Calculated properties

[LDA] CaGe3 (Cmcm): cell volume per atom = 20.5 Å^3/atom
[r²SCAN] orthorhombic copper germanium selenide (Imm2): calculated density = 5.60 g/cc, decomposition energy ΔEd (compound minus competing phases) = 12 meV atom⁻¹, E_coh per atom = 3.50 eV/atom, electronic DOS g(EF) = 0.12 per eV per atom; vs observed: density = 5.57 g/cm³